Computed values

1. ThNI, Br_{I} center in a sheet, 25% Br-doped: PBEsol+D3(BJ)+SOC ionization potential 5.69 eV
2. TiPd₄Al₃(11-20) slab (R-3m), 10.9 Å thick film: WC (remark: doubtful: it includes the strain energy of another functional's geometry) surface energy 1.59 J/m2
3. YScAuAg(110) slab (P4mm), 9.7 Å thick film: HSE06 (remark: doubtful: it includes the strain energy of another functional's geometry) surface energy 1.11 J/m2
4. InGa₂B₂P₅ (R3m), As_{P} center (site 5 of 5), on 1 of 15 sublattice sites: HISS calculated widest gap near the Fermi level 0.806 eV, calculated gap between filled and empty levels 0.806 eV
5. AgCuZn2 (I-4m2), neutral Cu-on-Ag antisite, 36-atom cell, from the pure elements: PBEsol formation energy -0.08 eV
6. Ca4YIn5 (P4/mmm), (110) surface, 5.4 Å film: PBEsol work function 3.21 eV
7. Zr3Se2 (I4/mmm), (100) surface, 5.5 Å film: PBEsol (remark: doubtful) density of states within about 0.2 eV of the Fermi level 0.911 states/eV per atom
8. SrFeCoSi₂ (I-4m2): PET-OMat-S (machine-learned potential) lowest optical phonon at the zone centre (negative if imaginary) 146.3 cm⁻¹